transition-state theory on r2SCAN+rVV10 predicts that methoxo(methyl)bis(methylcyclopentadienyl)hafnium adsorbed on a full inhibitor layer of butylphosphonic acid (bound by BuPO3H2 + OH* → PC4H10O3* + H2O; 3.4 per nm²) on amorphous SiO2 surface with an OH density of 4.1 nm⁻² (at a gas pressure of 10 Pa, in a 1.45 nm² simulation cell) (remark: not checked against measurements; one patch of a glass that a learned potential made; the slab has a lower form; with estimated vibrations) has a log10 of the equilibrium fractional coverage by the intact molecule at 250 °C, ignoring reactions of -7.1.